Computed values

compound & system & method & remark & result \\
\hline
CdSe & (10$\bar{1}$0)-cut slab, thickness ≈ 11 Å, Te substituted for the outermost Se & LDA & - & electron affinity 4.50 eV \\
2H-TaSe$_2$ & Zr$_\text{Ta}$ defect, 12.5% Zr substitution & rev-vdW-DF2 & doubtful: the cells may differ in a second way, such as a distortion that only some of them made, so their differences needn't come from the stated change & DOS within ~0.4 eV of E$_F$ 0.613 states/eV per atom \\